{"compound": "HfO2", "space_group": "Pca21", "system": "C on O's site next to Si on Hf's site, charge +1, spin 1/2, on the O site with 4 Hf at a mean 2.18 Å, about C1 symmetry, nucleus: Hf with 7 O at 2.03 to 2.27 Å, 3.47 Å from the atom with the most spin", "method": "PBEsol on HSE06 geometries", "remark": "the electron may be partly the host's own; the isotropic part lacks core polarization", "¹⁷⁷Hf Fermi contact hyperfine interaction [MHz]": 16.5, "dipolar ¹⁷⁷Hf hyperfine coupling constant T (A∥ = a_iso + 2T) [MHz]": 1.32}